First-principles data

Mg6Si2N [Fm-3m], (100) surface, ending in Mg4N over Mg2Si2 and, on the other side, ending in Mg2Si2 over Mg4N
functional: r2SCAN
mean specific surface energy: 1.06 J/m2
mean tensile surface stress averaged over in-plane directions: 1.1 N/m

Au1 In1 O2 [R-3m], (01-12) slab, O-terminated, with AuIn beneath, from the bulk band edges
functional: r2SCAN
VBM depth below vacuum: 5.16 eV

As4 Be1 Cd1 Si2 [I-4], (1 1 0) slab, CdSiAs2-terminated, with As beneath, from the bulk band edges
functional: HSE06
VBM depth below vacuum: 5.33 eV

Rb2NaAl6F21 [C2], Nd on Na's site
functional: r2SCAN with HSE06 band edges
remark: further charges may be stable; By its imaginary polar vibration the perfect crystal would distort at 0 K, and these numbers are for the undistorted form
E_ZPL (hole capture, initial charge +1): 7.79 eV
relaxation energy for hole capture in charge state +1: 1.48 eV
mean energy of the phonons coupled to hole capture by a centre of charge +1: 60 meV
lower limit on the Huang–Rhys factor for hole capture by a center of charge +1: 24.8
classical NMP hole-capture barrier (initial charge state +1): 6.71 eV
peak photon energy emitted if hole capture by the +1 charge state is radiative: 6.31 eV